Task: estimate the r2SCAN+rVV10 result for La9Sb16Br3 [#176].
Answer: nearest neighbours (La–Br) 3.02 Å, nearest neighbours (Sb–Sb) 3.03 Å and nearest neighbours (La–Sb) 3.27 Å

Q: What does r²SCAN give for Sr2NiPd3Ge4 [P-4m2]?
A: The nearest neighbours (Ni–Ge) is 2.47 Å, the nearest neighbours (Pd–Ge) is 2.47 Å and the nearest neighbours (Sr–Pd) is 3.31 Å.